With r2SCAN, we obtain for Zn substituting for Ir at the Σ3 (111)[1-10] symmetric tilt grain boundary in IrAl with the CsCl structure (1 solute atom per 0.62 nm²) (remark: not checked against measurements; the fracture surfaces are metastable; the host has moments that may be an artifact) a Rice-Wang change in the work of separation per solute atom (negative if embrittling) (solute at its most stable site on either fracture surface) of -1.75 eV, a change in the work of separation per area (solute at its most stable site on either fracture surface) of -0.45 J/m² and a free-surface segregation energy from a substitutional site in bulk IrAl (negative if bound) (solute at its most stable site on either fracture surface) of -2.96 eV. Calculations on CH3CH2I* dissociation to C2H5* + I* on I/Mo(110) with an initial coverage of 5.3 I atoms/nm² (slab cell with a surface area of 1.12 nm²) with harmonic transition-state theory on rev-vdW-DF2 (remark: this method missed its lab check on clean surfaces' barriers; any barrier to entering the layer is left out) yield a log10 of the reaction probability per collision from the gas (300 °C, if the layer doesn't block it) of -2.1. Calculations on aluminum and hydrogen co-doped monoclinic Hf0.5Zr0.5O2 (P21/c) with cation-site and anion-site dopant fractions of 3.12% and 1.56% respectively (zero pressure, one Zr16Hf15AlO63H SQS) with r²SCAN+rVV10 yield a density of 7.758 g/cm³ and an effective polar phonon frequency of 355 cm-1. Calculations on the reaction Si-H + NH3 → Si-NH2 + H2 of one molecule with one Si-H bond in hydrogenated amorphous silicon, with 10% H (modelled as H12Si108) (at one 1.5 Å bond picked as typical, with the attacked Si bonded to H at 1.50, Si at 2.33, Si at 2.35 and Si at 2.48 Å, and the leaving H to 1 Si) with PBE0-D3(BJ) on r²SCAN+rVV10 geometries (remark: a learned potential made the glass; the molecule is no longer intact at the start) yield a calculated gap of the cell at Γ (with the molecule beside it, before it reacts) of 2.08 eV. With r2SCAN, we obtain for an isolated La atom dissolved in borosilicate glass (B/Si = 4/15) (for q = +1, averaged over cells with only the lowest-energy site of each counted) (remark: the glass is a bond-switching model) a Bader charge of La of 2.24 e and a net spin moment of 0.0 μB. Calculations on a slab model of the monoclinic HfO2 (111) surface (P21/c, free-standing, 6 cation layers) (Gd-doped in the top cation layer, 2 Gd on Hf sites and 1 oxygen vacancy per 49 Å², unpassivated) with PBEsol on r²SCAN+rVV10 geometries (remark: not checked against measurements) yield a solution energy (taking up bixbyite Gd2O3 and giving off monoclinic HfO2) of -0.350 eV per Gd and a change on doping in the vacuum-level step (face near the dopants minus far face) of -0.31 eV. Calculations on the etch step (*N)2SiF2 + H(g) → (*N)SiHF2 + *N• (H• breaking the Si-N back bond, from the Si side; once the site has reacted with 1 HF) on F/NH-terminated a-Si3N4 (4.3 F/nm², 4.3 NH/nm²) (reactant geometry around one Si of the site: r(Si-F) = 1.58, 1.58 Å, r(Si-N) = 1.72, 1.74 Å, the 1.74 Å bond dissociates, in-plane cell area 1.16 nm²) with HSE06-D3(BJ)//r²SCAN+rVV10 (remark: its edge-sharing tetrahedra may be unusually reactive; one patch of a glass that a learned potential made; one site of one small amorphous model; the surface is metastable, as it has a lower form) yield a calculated gap of the thin slab with its surface states (after the step, with any gaseous product gone) of 1.73 eV, a highest occupied level of the slab (after the step, with any gaseous product gone, relative to vacuum) of -6.96 eV and a lowest unoccupied level of the slab (after the step, with any gaseous product gone, relative to vacuum) of -5.22 eV. With ωB97M-V/SMD//B3LYP-D4 with 12 explicit outer waters, we obtain for the reduction half-reaction of [PtCl2(OH)4]²⁻ in aqueous solution, [PtCl2(OH)4]²⁻ + 2 H⁺ + 2 e⁻ → [PtCl2(OH)2]²⁻ + 2 H2O (remark: the method's mean absolute error on like measurements is 0.19 V) a standard reduction potential vs SHE of 1.01 V.